With MS-B86bl, we obtain for K2CaH4 (I4/mmm, No. 139) a theoretical band gap of 3.97 eV.

With SCAN, we obtain for Hf5TeS3 (Cm, No. 8) a density of states within about 0.2 eV of the Fermi level of 0.473 states/eV per atom.

With PET-MAD-S 1.6 (machine-learned potential), we obtain for Ag2ZnSiS2Te2 (C2) a bulk modulus of 52 GPa.

Calculations on MoCl6 (P-31m, No. 162) (2 GPa) with HSE06+D3 yield a mean electron mass of 0.96 m_e.